Computed values

YVO4 (space group I41/amd), Dy substituting for Y, 1 in 6 | r²SCAN | net μ_spin per cell: 5 μ_B | maximum local spin moment: 4.849 μ_B
Hf5VC2N4 (space group P3m1), neutral C vacancy (next to 3 Hf and 3 V), 48-atom cell, from the pure elements | SevenNet-0 (machine-learned potential) | E_form: 1.07 eV
rhombohedral Y₂PTe (space group #166) | PBEsol | ΔH_f: -1.64 eV atom⁻¹
monoclinic Ni₂Fe₃Mn(001) surface (space group #12), 15.6 Å thin film | MEAM (force field) | surface formation energy: 2.07 J m-2
monoclinic CsBC₂F₈(010) surface (space group #11), 3.8 Å thin film | PBEsol | E_vac − E_CBM: 1.30 eV
Pb5Sn2S5Se2 (space group Cm), Bi substituting for Pb (site 1 of 5), 1 in 15 | r²SCAN | substitution energy E_sub: 1.26 eV
Co2Ni (space group I41/amd), (001) surface, 10.3 Å film | PBEsol | mean nearest-neighbour (NN) spacing: 2.408 Å | z_max − z_min of the slab's atomic positions: 8.509 Å | minimum interatomic distance: 2.390 Å
monoclinic Hf₄LuYC₃N₃ (space group #10) | rMS-RPBEl (remark: doubtful: it includes the strain energy of another functional's geometry) | mixing enthalpy with respect to P2/m Y₂Hf₄C₃N₃ and P2/m Lu₂Hf₄C₃N₃: 10.50 meV/atom
Ta2Mo2S5Se3 (space group P3m1), neutral Se vacancy (site 2 of 3), 48-atom cell | r2SCAN+D3(BJ) (remark: doubtful: the cells may differ in a second way, such as a distortion that only some of them made, so their differences needn't come from the stated change) | maximum atomic displacement in the host lattice: 0.063 Å
HgPb2Br4 (space group C2/m), (110) surface, 12.7 Å film | HSE06 | E_vac − E_CBM: 3.70 eV
monoclinic In₄CuAg₂(001) surface (space group #12), 10.8 Å thin film | HSE06 | workfunction: 3.96 eV
tetragonal Ca₄Sr₃ (space group #139) | PBEsol (remark: without LO-TO splitting) | ω_max(Γ): 155 cm^-1